DFT results

Q: What does RPBE//rev-vdW-DF2 give for the reaction CH3CH2I* → CH3CHI* + H* on Ir(111) (remark: a reactant or product has no intact minimum)?
A: The activation energy from the adsorbed reactant is 0.98 eV and the energy of the activated complex relative to the reactant in the gas phase is 0.83 eV.

Task: estimate the r²SCAN+rVV10 result for aniline adsorbed on amorphous SiO2 with 2.1 OSiMe3 and 2.1 OH per nm² (coverage 0.69 per nm², intact) (remark: distant slab atoms move, so it may depend on the cell's size; one small patch, and a learned potential made the glass; the surface is metastable, as it has a lower form).
Answer: net Bader charge of the adsorbate 0.06 e and change in vacuum level on adsorption -0.28 eV

Task: estimate the transition-state theory on r²SCAN+rVV10 result for the reaction Ru(PhEt)(Et-chd) → Ru(PhEt)* + Et-chd (Ru(PhEt)(Et-chd) = (1-ethyl-1,4-cyclohexadiene)(ethylbenzene)ruthenium) on β-Si3N4(0001) with 6.0 OH and 6.0 NH per nm² (1.50 nm² cell, gas at 10 Pa) (remark: this method missed its lab check on sticking probabilities; a lower path may exist; from a constrained structure, not a true saddle; the slab has a lower form; with estimated vibrations).
Answer: log10 of the site-normalized net reaction rate in s⁻¹ at 150 °C, with competing channels neglected -27.6, log10 of the site-normalized net reaction rate in s⁻¹ at 250 °C, with competing channels neglected -22.8, log10 of the site-normalized net reaction rate in s⁻¹ at 350 °C, with competing channels neglected -19.5 and log10 of the site-normalized net reaction rate in s⁻¹ at 450 °C, with competing channels neglected -17.1

Q: What does PBEsol give for YAu2Si2 (I4/mmm) (at the r2SCAN equilibrium geometry)?
A: The average Fermi velocity is 8.47 ×10⁵ m/s.

Q: What does HSE06 on r²SCAN+rVV10 geometries give for 7L-WSe2 in the AbA/BcB/CaC/AbA/BcB/CaC/AbA stacking configuration (site order: bottom to top, uppercase = anion) (remark: not checked against measurements)?
A: The vacuum-aligned VBM at Γ (upper-side vacuum) is -5.311 eV, the layer-resolved VBM weight (layer 1, numbered bottom to top) is 0.00 %, the layer-resolved VBM weight (layer 2, numbered bottom to top) is 0.00 %, the layer-resolved VBM weight (layer 3, numbered bottom to top) is 2 %, the layer-resolved VBM weight (layer 4, numbered bottom to top) is 11 % and the layer-resolved VBM weight (layer 5, numbered bottom to top) is 31 %.

Task: estimate the r²SCAN+rVV10 result for polar orthorhombic (Pca21) HfO2 with Y on 12.5% of the cation sites, Si on 6.25% of the cation sites and compensating vacancies on 3.12% of the O sites (stress-free, one quasi-random Hf26Y4Si2O62 cell, single domain, axis 1 the long one and 3 along the polarization as counted from fluorite) (remark: the polar phase is strongly distorted; functionals disagree widely).
Answer: clamped-ion contribution to the piezoelectric constant e33 0.43 C m⁻² and relaxed-ion minus clamped-ion piezoelectric constant e33 -2.01 C m⁻²

Task: estimate the DD-PBE0 on HSE06 geometries result for a vacancy of O next to a vacancy of Zn in InGaZnO4 (P2/m) (Ga and Zn ordered in rows, charge +1, spin 1/2, on the O site with 2 Ga and 2 Zn at a mean 1.99 Å, about C1 symmetry, nucleus: O with 1 Zn at 2.03 Å and 3 In at 2.13 to 2.17 Å, 2.73 Å from the atom with the most spin).
Answer: a_iso(¹⁷O) -4.39 MHz, oxygen-17 anisotropic hyperfine constant b, defined by A∥ = a + 2b -11.8 MHz, ¹⁷O NQCC -1.18 MHz and Voronoi spin population of the atom 0.064 electrons

Q: What does ωB97M-V//r²SCAN+rVV10 give for AlMeCl2 adsorbed on hydroxylated monoclinic ZrO2(-111), with 4.5 bridging OH per nm² (undissociated, 0.75 molecules/nm²) (remark: not checked against measurements; counts from the monomer, though the vapour can be largely dimers; a bond of the surface opens)?
A: The energy of adsorption, negative when adsorption is favorable is -3.42 eV.

Q: What does HSE06 ΔSCF on r²SCAN geometries give for a Pb atom occupying a Zn lattice site in ZnO (charge 0, atom: O with 4 Zn at 1.98 to 2.00 Å, 3.3 Å from the defect) (remark: such values missed their lab check)?
A: The O 1s core-electron binding energy shift (ΔCEBE) relative to the pristine lattice is 0.10 eV.

Task: estimate the transition-state theory on ωB97M-V//r²SCAN+rVV10 result for the reaction toluidine → toluidine* (which only swaps a proton with the surface; toluidine = p-toluidine) on amorphous HfO2 with 6.7 OH per nm² (1.19 nm² cell, gas at 10 Pa) (remark: r2SCAN+rVV10 missed its lab check on sticking probabilities; one patch of a glass that a learned potential made; other bonds change too; the product can fall back, so it assumes a further step that takes 1 s; the step only swaps a proton, and leaves the molecule whole).
Answer: log10 of the site-normalized net reaction rate in s⁻¹ at 150 °C, with competing channels neglected -1.5, log10 of the site-normalized net reaction rate in s⁻¹ at 250 °C, with competing channels neglected -0.2, log10 of the site-normalized net reaction rate in s⁻¹ at 350 °C, with competing channels neglected -2.1 and log10 of the site-normalized net reaction rate in s⁻¹ at 450 °C, with competing channels neglected -3.8

Q: What does scalar-relativistic ωB97M-V give for an isolated system of one neutral potassium atom and one neutral lanthanum atom (lowest-energy state found, with respect to the isolated atoms) (remark: not checked against measurements)?
A: The interaction potential at an internuclear distance of 0.25 Å is 10889.9 eV, the interaction potential at an internuclear distance of 0.3 Å is 7019.0 eV, the interaction potential at an internuclear distance of 0.35 Å is 4735.0 eV, the interaction potential at an internuclear distance of 0.4 Å is 3333.3 eV, the interaction potential at an internuclear distance of 0.45 Å is 2431.6 eV and the interaction potential at an internuclear distance of 0.5 Å is 1810.0 eV.

Task: estimate the harmonic transition-state theory on optB88-vdW//rev-vdW-DF2 result for the reaction MoCl4* + H* → MoCl3* + HCl* on Mo(321) (remark: the same calculation in rev-vdW-DF2 missed its lab check on barriers; probably too high; only an estimate, as no saddle converged; a reactant or product has no intact minimum).
Answer: log10 of the forward rate constant in site⁻¹ s⁻¹ at 200 °C and unit coverages -16.6, log10 of the forward rate constant in site⁻¹ s⁻¹ at 300 °C and unit coverages -11.1 and log10 of the forward rate constant in site⁻¹ s⁻¹ at 400 °C and unit coverages -7.2